{"formula": "ZnO", "sg": "P63mc", "case": "inversion domain boundary of the type IDB* on (10-10)", "xc": "r2SCAN", "remark": "not checked against measurements", "planar fault energy [mJ/m²]": 167}
{"formula": "BaGe", "sg": "Cmcm", "case": "r2SCAN structure, axes c < a < b", "xc": "r2SCAN + SOC", "mean Fermi velocity v_F [×10⁵ m/s]": 4.92}